Li$_{3}$Se$_{2}$TaTe$_{2}$ in Cm | PBEsol | density: 3.949 g/cm³ | mean nearest-neighbour distance: 2.520 Å
CGeSn$_{2}$ in Pmn2$_{1}$ | PBEsol | density: 6.256 g/cm³ | mean nearest-neighbour distance: 2.298 Å | a-axis lattice constant: 3.883 Å | length of lattice vector b: 7.996 Å | c: 5.506 Å | average first-shell bond length around the Sn site: 2.242 Å
ordered Mg$_{0.375}$Zn$_{0.625}$O in Pm, Pm order with 54% unlike pairs | LDA | density: 4.782 g/cm³ | mean nearest-neighbour distance: 1.947 Å | a-axis lattice constant: 7.548 Å | length of lattice vector b: 3.227 Å | c: 7.549 Å | cell angle beta (conventional cell): 94.53 degrees
MoO$_{2}$Se$_{2}$Ti in P$\bar{6}$m2 | PBE+D3(BJ) | density: 6.161 g/cm³ | mean nearest-neighbour distance: 2.321 Å | a-axis lattice constant: 2.943 Å | c: 11.99 Å | O-site bond length averaged over the 3 nearest neighbours: 2.078 Å
spinel In$_{2}$O$_{4}$Zn in Fd$\bar{3}$m, -0.5% biaxial strain in the (001) plane | PBE | density: 6.455 g/cm³ | mean nearest-neighbour distance: 2.096 Å | shortest center-to-vertex distance in the O coordination polyhedron: 2.052 Å | longest O bond length in the first coordination shell: 2.213 Å | strain component in the direction normal to (001): 0.542 %
Bi$_{2}$GeSeTe$_{3}$ in R3m | rev-vdW-DF2 | density: 7.246 g/cm³ | mean nearest-neighbour distance: 2.984 Å | a-axis lattice constant: 4.297 Å | c: 40.95 Å | Bi-site bond length averaged over the 6 nearest neighbours: 3.122 Å
Fe$_{3}$N$_{4}$ in Fd$\bar{3}$m | PBEsol | density: 6.161 g/cm³ | mean nearest-neighbour distance: 1.803 Å | a-axis lattice constant: 7.841 Å | N-site bond length averaged over the 4 nearest neighbours: 1.885 Å
Ce in Cmcm | PBEsol | density: 9.695 g/cm³ | mean nearest-neighbour distance: 2.844 Å | a-axis lattice constant: 3.051 Å | length of lattice vector b: 6.092 Å | c: 5.165 Å | minimum nearest-neighbour distance for Ce: 2.844 Å [measured: Ce (Fm-3m): density = 6.771 g/cm³ (given as specific gravity)]
BrCs$_{2}$H in P4/mmm | PBE | density: 3.967 g/cm³ | mean nearest-neighbour distance: 3.569 Å | a-axis lattice constant: 4.160 Å | c: 8.389 Å | H-site bond length averaged over the 8 nearest neighbours: 3.523 Å
C15 Al$_{2}$Ca in Fd$\bar{3}$m | PBEsol | density: 2.490 g/cm³ | mean nearest-neighbour distance: 2.971 Å | a-axis lattice constant: 7.946 Å | Ca-site bond length averaged over the 16 nearest neighbours: 3.331 Å [measured: density = 2.405 g/cm³ (X-ray density), a = 8 Å (C15)]
Cs$_{2}$I$_{6}$Pt in Fm$\bar{3}$m, +2.4% biaxial strain in the (001) plane | r²SCAN | density: 5.133 g/cm³ | mean nearest-neighbour distance: 3.012 Å | shortest center-to-vertex distance in the Cs coordination polyhedron: 4.096 Å | longest Cs bond length in the first coordination shell: 4.190 Å | strain component in the direction normal to (001): -2.560 %
Li$_{7}$NbO$_{6}$ in R3 | PBEsol | density: 3.078 g/cm³ | mean nearest-neighbour distance: 1.921 Å | a-axis lattice constant: 5.527 Å | c: 14.53 Å | Nb-site bond length averaged over the 6 nearest neighbours: 2.005 Å